Computed values

formula	symmetry	system	functional	result
La<sub>2</sub>InCuSi<sub>2</sub>	P-6m2, No. 187	-	MACE-MPA-0 (machine-learned potential)	lowest optical phonon at the zone centre (negative if imaginary) -98.77 cm⁻¹
Ir<sub>3</sub>Pb<sub>2</sub>Al	P4/mmm, No. 123	keeping the Ir<sub>3</sub>Ga<sub>2</sub>Al lattice	PET-OMAD-S (machine-learned potential)	lowest optical phonon at the zone centre (negative if imaginary) 90.87 cm⁻¹
CuBr<sub>3</sub>	C2/m, No. 12	-	LDA	lowest optical phonon at the zone centre (negative if imaginary) 52.64 cm⁻¹
SiSSe	Cmmm, No. 65	at 4 GPa	r2SCAN+D3(BJ)	lowest optical phonon at the zone centre (negative if imaginary) 66.79 cm⁻¹
RhSn2	I4/mcm	+2% biaxial strain in the (001) plane, other dimensions held	HISS	lowest optical phonon at the zone centre (negative if imaginary) 83.95 cm⁻¹
SrMg2Cu2	I4/mmm	-	optB88-vdW	lowest optical phonon at the zone centre (negative if imaginary) 107.2 cm⁻¹
chalcopyrite AgAlSe<sub>2</sub>	-	at 0.5 GPa	PBEsol	lowest optical phonon at the zone centre (negative if imaginary) 22.73 cm⁻¹
CaMgAgAuGa	C222<sub>1</sub>, No. 20	-	PET-OMAD-S (machine-learned potential)	lowest optical phonon at the zone centre (negative if imaginary) 30.19 cm⁻¹
TiSnPtSe<sub>6</sub>	P3m1, No. 156	+3.6% isotropic strain within the (0001) plane	rVV10	lowest optical phonon at the zone centre (negative if imaginary) 23.35 cm⁻¹
HfW<sub>2</sub>O<sub>8</sub>	P-3m1, No. 164	(0001) in-plane biaxial strain of +1.6%, no out-of-plane cell relaxation	HSE06+D3	lowest optical phonon at the zone centre (negative if imaginary) 66.29 cm⁻¹
YTiNb<sub>2</sub>Ge<sub>2</sub>	P4mm, No. 99	-	PBEsol	lowest optical phonon at the zone centre (negative if imaginary) 114.2 cm⁻¹
monoclinic AgCNS	-	at 8 GPa	r2SCAN	lowest optical phonon at the zone centre (negative if imaginary) 28.08 cm⁻¹; mean electronic relative permittivity 5.438; long-wavelength refractive index (mean over directions) 2.332
TiRu<sub>2</sub>P<sub>2</sub>	I4/mmm, No. 139	-	PBEsol	lowest optical phonon at the zone centre (negative if imaginary) 66.00 cm⁻¹
AgGaTe<sub>2</sub>	I-42d, No. 122	-	PBEsol+D3(BJ)	lowest optical phonon at the zone centre (negative if imaginary) 25.29 cm⁻¹
CaPbTe<sub>2</sub>	P4/mmm, No. 123	-	PBEsol	lowest optical phonon at the zone centre (negative if imaginary) 33.16 cm⁻¹
ordered In<sub>0.5</sub>Ga<sub>0.5</sub>Bi	Pmm2, No. 25	-	PBEsol	lowest optical phonon at the zone centre (negative if imaginary) 13.81 cm⁻¹
K2O	P42/mnm	-	PET-OMAD-S (machine-learned potential)	lowest optical phonon at the zone centre (negative if imaginary) 62.82 cm⁻¹
Ta<sub>2</sub>Nb<sub>2</sub>Pt	Cm, No. 8	under uniaxial strain of +3.6% in the [010] direction, other dimensions fixed	PBEsol	lowest optical phonon at the zone centre (negative if imaginary) 90.91 cm⁻¹
HfZrPtS6	P3m1	-	HSE06+D3(BJ)	lowest optical phonon at the zone centre (negative if imaginary) 29.34 cm⁻¹
ordered Sn<sub>0.3</sub>Ge<sub>0.1</sub>Si<sub>0.6</sub>	R3m, No. 160	under +2.25% shear between [0001] and [11-20]	PET-MAD-S 1.6+D3(BJ) (machine-learned potential)	lowest optical phonon at the zone centre (negative if imaginary) 39.66 cm⁻¹
SrScAgS3	Cmcm	on the lattice of SrScAgSe3	r2SCAN	lowest optical phonon at the zone centre (negative if imaginary) -85.15 cm⁻¹; mean electronic relative permittivity 6.233; long-wavelength refractive index (mean over directions) 2.497
TaSi<sub>2</sub>C<sub>3</sub>	P3m1, No. 156	[0001] axis strained uniaxially by +1%	MACE-MPA-0 (machine-learned potential)	lowest optical phonon at the zone centre (negative if imaginary) 112.3 cm⁻¹
NaLiIn2Se4	I-4	on the lattice of NaLiGa2Se4	PBEsol	lowest optical phonon at the zone centre (negative if imaginary) 35.40 cm⁻¹; mean electronic relative permittivity 5.938; long-wavelength refractive index (mean over directions) 2.437; birefringence (extraordinary less ordinary index) -0.001
Cr8N	Fm-3m	-	r2SCAN	lowest optical phonon at the zone centre (negative if imaginary) 18.72 cm⁻¹